Within r²SCAN+rVV10 with HSE06 band edges, Ta(111)/cubic HfO2(111) (remark: this method failed a lab check: a barrier's change between two metals on one substrate) is found to have an electron injection barrier of 1.78 eV and a hole injection barrier of 3.65 eV.
Within r²SCAN+rVV10, LaRh(111) on a CuGaO2(01-12) substrate (remark: this method failed a lab check: work of separation) is found to have a work of separation of 1.46 J/m^2.
a film of Al3Sc(111) on Ti-terminated 211 MAX-structured Ti2AlN(0001) was studied in r²SCAN+rVV10, where its work of separation equals 3.79 J/m^2, its interfacial work of adhesion (bounded above by 2γ of the metal) equals 3.00 J/m^2, its angle of contact equals 0 deg and its separation between the metal and substrate slabs equals 2.31 angstrom.
a tetragonal ZrO2(101)/HfS2(0001) heterostructure was studied in r²SCAN+rVV10 with HSE06 band edges, where its valence band offset E_v(film) − E_v(substrate) equals -0.77 eV and its conduction band offset E_c(film) − E_c(substrate) equals 3.08 eV.